Calculated properties

Within r2SCAN on HSE06 geometries, Cd on Si's site in alpha-quartz SiO2 (P3221) (charge -1, spin 1/2, about C1 symmetry, nucleus: Si with 4 O at 1.60 to 1.62 Å, 3.51 Å from the atom with the most spin) is found to have a net spin on the atom (in its Voronoi cell) of 0.000 electrons. Within r2SCAN-D4/SMD//B3LYP-D4, aqueous-phase acidic Si–Br hydrolysis with H₃O⁺ in a Si(SiH₃)₃–Br cluster representing silicon after halogen etching (2 further explicit waters, etchant at 1 mol/L, associative path) (remark: this method missed its lab check; rough, as its top isn't a saddle; probably too high, as the hydronium must stay beside the bond) is found to have a Gibbs energy barrier at 25 °C (largest rise from the reactants or any minimum reached first) of 85.7 kJ/mol and a log10 of the Eyring rate per bond in s⁻¹ (25 °C, 1 mol/L of etchant) of -2.2. Within rev-vdW-DF2, Te_S–V_S complex with both defects in the same S plane of free-standing monolayer 2H-MoS₂ (remark: not checked against measurements) is found to have a formation energy when neutral (from solid Te and α-S) of 3.91 eV. the aqueous oxidation of the Zn-Se bond of Zn(OH)(H2O)2-SeH (a cluster model of ZnSe) by H2O2 (3 further explicit waters, etchant at 1 mol/L, multistep oxidation) was studied in r2SCAN-D4/SMD//B3LYP-D4 (remark: this method missed its lab check; the metal has fewer neighbors than in many solids, so may react far more easily than its film; the metal may hold too few waters; ωB97M-V's barriers on metals are below measured ones), where its Gibbs energy barrier at 25 °C (largest rise from the reactants or any minimum reached first) equals 63.4 kJ/mol and its log10 of the Eyring rate per bond in s⁻¹ (25 °C, 1 mol/L of etchant) equals 1.7. Within DFT-r2SCAN, an ordered alloy with Bi substituting for 1 of 8 P atoms in indium(III) phosphide (F4̄3m, cubic) (neutral In8P7Bi cell of symmetry F-43m, in tension along [111], other stresses relaxed) (remark: not checked against measurements; earlier instabilities weren't tested) is found to have an ideal tensile strength (first peak of the true stress) of 10.6 GPa, an engineering tensile strain at the peak stress of 15 % and a change in the ideal tensile strength from the pure host's of -15.9 %. Within DFT-r2SCAN, an O atom (bonded to 3 In and 1 Zn; 3.01 Å from the defect) at an O vacancy (charge +2; the missing O was bonded to 2 In and 2 Zn; nearest metals In at 2.1 Å, Zn at 2.2 Å, In at 2.6 Å, Zn at 2.8 Å and In at 3.4 Å) in amorphous indium gallium zinc oxide with an atomic ratio of In:Ga:Zn = 5:1:3 (remark: such values missed their lab check; a learned potential made the glass) is found to have a quadrupole coupling C_Q of ¹⁷O of 1.37 MHz and a field-gradient asymmetry η of 0.16. Within optB88-vdW//rev-vdW-DF2, the reaction SiH3N(CH3)2* → N(CH3)2* + SiH3* on Ru/Si-terminated CsCl-type RuSi(110) precovered with 14.4 Si per nm² (0.97 nm² cell) (remark: not checked against measurements; the surface itself rearranges) is found to have a reaction energy (each species adsorbed separately) of -0.37 eV. Within RPBE, Ni substituting for Co at the Σ5 (310)[001] symmetric tilt grain boundary of fluorite CoSi₂ (1.12 solute atoms per nm²) (remark: not checked against measurements; a lower structure may exist) is found to have a segregation energy from the same sort of site in bulk CoSi2 (negative if bound) (most stable site) of -0.14 eV. In on Zr's site in monoclinic ZrO2 (P21/c) (charge 0, spin 1/2, about C1 symmetry, nucleus: O with 2 Zr at 2.02 to 2.15 Å and 1 In at 2.12 Å, 3.04 Å from the atom with the most spin) was studied in r2SCAN on HSE06 geometries (remark: a lower, rearranged state exists; in a test radical the isotropic part was over 25% off the all-electron value), where its isotropic ¹⁷O hyperfine coupling a equals -3.10 MHz and its axial ¹⁷O hyperfine coupling b (A∥ = a + 2b) equals -4.20 MHz. Within harmonic transition-state theory on RPBE//rev-vdW-DF2, the reaction Rh(EtCp)(chd)* → Rh(chd)* + (EtCp)* on Rh(111) precovered with 7.6 O per nm² (1.57 nm² cell, chd: 1,3-cyclohexadiene) (remark: the layer rearranges into a lower form than its reference; includes a transfer of charge that depends on the cell, and is probably overstated; the layer has a lower arrangement that the search missed; counts from the reactant's rearranged layer; the top may be too high, as its layer is in a higher form than the reactant's; the search may have missed a lower arrangement of the layer; DFT didn't follow the whole path; may be too fast, as any rise to the separated fragments isn't counted) is found to have a log10 of the forward rate constant in s⁻¹ (200 °C) of -11.9, a log10 of the forward rate constant in s⁻¹ (300 °C) of -7.8 and a log10 of the forward rate constant in s⁻¹ (400 °C) of -5.0. Within B3LYP-D4/C-PCM, the second intermediate in the aqueous cleavage of the Si-Si bond of SiH(OH)-Si on an edge of a ten-atom cage cut from silicon and capped with H, as on a (100) face (a cluster model of silicon) by F⁻ with NH4⁺ (3 further explicit waters, etchant at 1 mol/L, its parts already together, associative path; at this point: with the bond broken and a new group on the center) is found to have a Si-Si distance (bond to the leaving group) of 4.167 Å, a Si-F distance (new bond) of 1.636 Å and an angle between the new bond and the bond to the leaving group of 99 degrees. One impact of a neutral 25 eV Ar atom on WS₂ monolayer (incident along the normal, on a line that passes 1.08 Å from S at the top and 1.12 Å from W 1.6 Å below the top, slab at 0 K, depths below the host's highest atom, negative above it) was studied in r2SCAN molecular dynamics (remark: one trajectory, not a mean), where its kinetic energy of the slab (at 1.2 fs) equals 0.00 eV, its kinetic energy of the slab (at 7.1 fs) equals 0.00 eV, its kinetic energy of the slab (at 13 fs) equals 0.01 eV, its kinetic energy of the slab (at 19.2 fs) equals 0.28 eV, its kinetic energy of the slab (at 26.5 fs) equals 2.70 eV and its kinetic energy of the slab (at 39.2 fs) equals 3.88 eV.